cyclo-CH<sub>2</sub>CH<sub>2</sub>CH<sub>2</sub>CHCH adsorption structure on Mo(321) by optB88-vdW//rev-vdW-DF2 (remark: the same calculation in rev-vdW-DF2 missed its lab check on binding energies) -> ΔG of adsorption at 200 °C and a pressure of 10 Pa, harmonic adsorbate model -0.58 eV, ΔG of adsorption at 300 °C and a pressure of 10 Pa, harmonic adsorbate model -0.31 eV, ΔG of adsorption at 400 °C and a pressure of 10 Pa, harmonic adsorbate model -0.04 eV
surface-bound Al(CH<sub>3</sub>)<sub>2</sub>Cl on aluminum-terminated Al<sub>3</sub>Ti(110) by rev-vdW-DF2 (remark: this method missed its lab check on binding energies; an adsorbate has partly split; some starts fell apart, so it may be short-lived) -> ΔG of adsorption at 200 °C and a pressure of 10 Pa, harmonic adsorbate model 0.25 eV, ΔG of adsorption at 300 °C and a pressure of 10 Pa, harmonic adsorbate model 0.51 eV, ΔG of adsorption at 400 °C and a pressure of 10 Pa, harmonic adsorbate model 0.77 eV
CpH adsorbed on Hf/N-terminated HfN(100) by RPBE//rev-vdW-DF2 (remark: the same calculation in rev-vdW-DF2 missed its lab check on binding energies; the program warned about an electronic state) -> ΔG of adsorption at 200 °C and a pressure of 10 Pa, harmonic adsorbate model 0.69 eV, ΔG of adsorption at 300 °C and a pressure of 10 Pa, harmonic adsorbate model 0.97 eV, ΔG of adsorption at 400 °C and a pressure of 10 Pa, harmonic adsorbate model 1.24 eV
Si<sub>2</sub>H<sub>6</sub> adsorbed on the silicon-terminated (021) face of the C49 polymorph of TiSi<sub>2</sub> (a axis shortest, b axis longest) by rev-vdW-DF2 (remark: this method missed its lab check on binding energies) -> ΔG of adsorption at 200 °C and a pressure of 10 Pa, harmonic adsorbate model 0.78 eV, ΔG of adsorption at 300 °C and a pressure of 10 Pa, harmonic adsorbate model 1.01 eV, ΔG of adsorption at 400 °C and a pressure of 10 Pa, harmonic adsorbate model 1.24 eV
Al(MeCp)(CH3)2 adsorbed on Al/Sc-terminated Al3Sc(111) by r²SCAN+rVV10//rev-vdW-DF2 (remark: the same calculation in rev-vdW-DF2 missed its lab check on binding energies; some starts fell apart, so it may be short-lived) -> ΔG of adsorption at 200 °C and a pressure of 10 Pa, harmonic adsorbate model -0.10 eV, ΔG of adsorption at 300 °C and a pressure of 10 Pa, harmonic adsorbate model 0.20 eV, ΔG of adsorption at 400 °C and a pressure of 10 Pa, harmonic adsorbate model 0.50 eV
AlF adsorbed on Ir(111) by r²SCAN+rVV10//rev-vdW-DF2 (remark: the same calculation in rev-vdW-DF2 missed its lab check on binding energies) -> ΔG of adsorption at 200 °C and a pressure of 10 Pa, harmonic adsorbate model -2.83 eV, ΔG of adsorption at 300 °C and a pressure of 10 Pa, harmonic adsorbate model -2.60 eV, ΔG of adsorption at 400 °C and a pressure of 10 Pa, harmonic adsorbate model -2.36 eV
Si-terminated hexagonal MoSi<sub>2</sub>(10-11) with adsorbed MoOI by r²SCAN+rVV10//rev-vdW-DF2 (remark: the same calculation in rev-vdW-DF2 missed its lab check on binding energies) -> ΔG of adsorption at 200 °C and a pressure of 10 Pa, harmonic adsorbate model -4.03 eV, ΔG of adsorption at 300 °C and a pressure of 10 Pa, harmonic adsorbate model -3.72 eV, ΔG of adsorption at 400 °C and a pressure of 10 Pa, harmonic adsorbate model -3.42 eV
Cu(acac)2 adsorbed on Al-terminated θ-CuAl2(001), acac: acetylacetonate by optB88-vdW//rev-vdW-DF2 (remark: the same calculation in rev-vdW-DF2 missed its lab check on binding energies; a bond is so stretched that an adsorbate may be little more than its pieces) -> ΔG of adsorption at 200 °C and a pressure of 10 Pa, harmonic adsorbate model -3.22 eV, ΔG of adsorption at 300 °C and a pressure of 10 Pa, harmonic adsorbate model -2.90 eV, ΔG of adsorption at 400 °C and a pressure of 10 Pa, harmonic adsorbate model -2.58 eV
CH<sub>3</sub>CH(CH<sub>3</sub>)CH<sub>2</sub>CH(CH<sub>3</sub>)CH<sub>3</sub>/Ru(0001) by optB88-vdW//rev-vdW-DF2 (remark: the same calculation in rev-vdW-DF2 missed its lab check on binding energies) -> ΔG of adsorption at 200 °C and a pressure of 10 Pa, harmonic adsorbate model 0.27 eV, ΔG of adsorption at 300 °C and a pressure of 10 Pa, harmonic adsorbate model 0.52 eV, ΔG of adsorption at 400 °C and a pressure of 10 Pa, harmonic adsorbate model 0.77 eV